1. Pd6Ag5Sn in P2/m, neutral Sn_{Ag} center (next to 2 Ag, 8 Pd and 2 Sn), 24-atom supercell, elemental reference states: r2SCAN+SOC (remark: doubtful: it includes the strain energy of another functional's geometry) formation energy -0.98 eV
2. Sr5AgO6 in C2/m, neutral Sr interstitial, 36-atom cell, from the pure elements: DFT (r2SCAN) (remark: doubtful: a label or description may not fit the structure that was computed) formation energy -3.24 eV
3. InGa5Al2P8 in Pm, neutral In-on-P antisite (site 6 of 8), 32-atom cell, from the pure elements: hybrid DFT (HSE06) (remark: doubtful: it includes the strain energy of another functional's geometry) formation energy 4.15 eV
4. ordered ZnS0.5Se0.25Te0.25 in P3m1, neutral Se_{S} center (site 2 of 4), 48-atom supercell, elemental reference states: DFT-PBEsol formation energy 0.22 eV
5. Mg14InBi in P-6m2, neutral Vac_{Mg} center (next to 1 Bi, 1 In and 10 Mg), 48-atom supercell, elemental reference states: vdW-DF-cx (remark: doubtful: it includes the strain energy of another functional's geometry) formation energy 0.59 eV
6. SrCa3Zn8 in Cm, neutral N interstitial, 36-atom cell, from the pure elements: BEEF-vdW (remark: doubtful: it includes the strain energy of another functional's geometry) formation energy 0.27 eV
7. Cr5Ir in P4/mmm, neutral Vac_{Cr} center (14-fold site), chromium-rich, 24 atoms/cell: SevenNet-l3i5 (machine-learned potential) formation energy 1.96 eV
8. Ta2NbMoSe8 in P-6m2, neutral Se vacancy (site 2 of 4), 36-atom cell, from the pure elements: PET-OMat-S (machine-learned potential) (remark: doubtful: it includes the strain energy of another functional's geometry) formation energy 2.95 eV
9. ZrHgS2 in R-3m, neutral Hg_{Zr} center, 28-atom supercell, elemental reference states: hybrid DFT (HSE06) (remark: doubtful: it includes the strain energy of another functional's geometry) formation energy 5.13 eV
10. Ca2RhPdSn4 in Amm2, neutral Sn_{Pd} center, 32-atom supercell, elemental reference states: DFT-PBEsol formation energy 2.02 eV
11. ordered W0.625Mo0.375 in P4/mmm, neutral Vac_{Mo} center (site 2 of 2), molybdenum-rich, 32 atoms/cell: DFT-PBEsol formation energy 3.68 eV
12. Sn2Si5CGe6 in P1, neutral Vac_{Si} center (site 2 of 3), 42-atom supercell, elemental reference states: DFT (r2SCAN) (remark: doubtful) formation energy 2.44 eV